Computed values

| crystal | symmetry | system | functional | result |
|---|---|---|---|---|
| GaAlB2N4 | Cm | - | GW (G0W0 from PBE) | computed smallest direct gap 5.470 eV |
| KNaTe | Pnma | on the lattice of KNaSe | DFT-PBEsol | lowest optical phonon at the zone centre (negative if imaginary) 47.34 cm⁻¹; mean electronic relative permittivity 4.643; long-wavelength refractive index (mean over directions) 2.155 |